Computed values

tetragonal AlCu [P4/mmm] by DFT-r2SCAN -> D(E) averaged from about 0.2 eV below to about 0.2 eV above EF 0.291 states/eV per atom, average Fermi velocity 9.143 10⁵ m/s
tetragonal CrTiHfN₃ [I4mm] by DFT-PBEsol -> D(E) averaged from about 0.2 eV below to about 0.2 eV above EF 0.362 states/eV per atom, spin polarization ratio near the Fermi energy -7.26 %, maximum spin magnetic moment on a single atom 2.155 μ_B